{"compound": "orthorhombic LiSrP", "space_group": "Pnma, no. 62", "method": "r2SCAN, of the electrons alone, at long wavelengths", "optical birefringence": 0.042, "index of refraction": 2.663}
{"compound": "Ba2B3S6Br", "space_group": "P-6", "method": "HSE06, of the electrons alone, at long wavelengths", "optical birefringence": 0.302, "index of refraction": 1.843}
{"compound": "rhombohedral Bi2Se3", "space_group": "R-3m, no. 166", "method": "r2SCAN, of the electrons alone", "optical birefringence": 0.950, "index of refraction": 3.907}
{"compound": "orthorhombic K2PtAs2", "space_group": "Cmcm, no. 63", "method": "r2SCAN, of the electrons alone, at long wavelengths", "optical birefringence": 0.740, "index of refraction": 2.510}
{"compound": "rhombohedral Pb5Po3Se2", "space_group": "R-3m, no. 166", "method": "r2SCAN, of the electrons alone, at long wavelengths", "optical birefringence": 0.147, "index of refraction": 5.146}
{"compound": "rhombohedral IrBr3", "space_group": "R-3, no. 148", "method": "r2SCAN, of the electrons alone, at long wavelengths", "optical birefringence": 0.371, "index of refraction": 2.358}
{"compound": "orthorhombic RbCaBr3", "space_group": "Pnma, no. 62", "method": "r2SCAN, of the electrons alone, at long wavelengths", "optical birefringence": 0.007, "index of refraction": 1.692}
{"compound": "TlSe-type TlInTe2", "method": "r2SCAN, of the electrons alone", "optical birefringence": 0.190, "index of refraction": 3.350}
{"compound": "tetragonal BeCdSi2As4", "space_group": "I-4, no. 82", "method": "r2SCAN, of the electrons alone, at long wavelengths", "optical birefringence": 0.052, "index of refraction": 3.270}
{"compound": "tetragonal BaHfS3", "space_group": "I4/mcm, no. 140", "method": "r2SCAN, of the electrons alone, at long wavelengths", "optical birefringence": 0.027, "index of refraction": 2.788}
{"compound": "TbB3O6", "space_group": "C2/c", "method": "r2SCAN, of the electrons alone, at long wavelengths", "optical birefringence": 0.084, "index of refraction": 1.777}
{"compound": "monoclinic Li3LuF6", "space_group": "C2/m, no. 12", "method": "r2SCAN, of the electrons alone, at long wavelengths", "optical birefringence": 0.051, "index of refraction": 1.451}